formula & system & theory & remark & result \\
\hline
O-covered Ru(10$\bar{1}$0) at a coverage of 1.1 O atoms/nm², starting from the clean surface & 0.92 nm² slab cell & r2SCAN+rVV10 & from a provisional projection; its electronic state is in doubt; r2SCAN+rVV10's magnetism here may be an artefact & mean ICOHP of the intact back bonds to Ru before the modification (surface Ru bonded to 1 O of the added atoms) -1.61 eV; mean ICOHP of the intact back bonds to Ru after the modification (surface Ru bonded to 1 O of the added atoms) -1.45 eV \\
bare RuAl(110) following fluorine adsorption, 8.0 × 10¹⁴ cm⁻² F added & 1.00 nm² slab cell & r2SCAN+rVV10 & a rebuilt layer, which a real surface needn't reach; from a provisional projection; r2SCAN+rVV10's magnetism here may be an artefact & mean ICOHP of the intact back bonds to Ru before the modification (surface Al bonded to 1 F of the added atoms) -1.80 eV; mean ICOHP of the intact back bonds to Ru after the modification (surface Al bonded to 1 F of the added atoms) -1.96 eV \\